DFT results

Within r2SCAN meta-GGA, BrCl2Na (R-3m, #166) (remark: doubtful: it relaxed to a cell whose proportions differ from the given one's by over 8%) is found to have a formation enthalpy of -1.0 eV per atom.
Laves phase Bi2Cs (Fd-3m, #227) was studied in r2SCAN meta-GGA, where its formation enthalpy equals -0.3 eV per atom.
Cd2Ni3W (P4/mmm, #123) was studied in MS0, where its formation enthalpy equals 0.1 eV per atom.
Ag2PbS2Se2Si (Fmm2, #42) was studied in PET-OMAD-S (machine-learned potential), where its formation enthalpy equals -0.4 eV per atom.
Au2GeTe3 (Cmc21, #36) was studied in r²SCAN+D3(BJ) (remark: doubtful: the cells may differ in a second way, such as a distortion that only some of them made, so their differences needn't come from the stated change), where its formation enthalpy equals 0.0 eV per atom.
AgInAu2 (Pmm2) was studied in optB88-vdW (remark: doubtful: it includes the strain energy of another functional's geometry), where its formation enthalpy equals -0.1 eV per atom.
Ge6TaV2 (C222, #21) was studied in HSE06 hybrid DFT (remark: doubtful: it includes the strain energy of another functional's geometry), where its formation enthalpy equals -0.2 eV per atom.
Within r2SCAN meta-GGA, BaAg2SnTe4 (I222) is found to have a formation enthalpy of -0.7 eV per atom.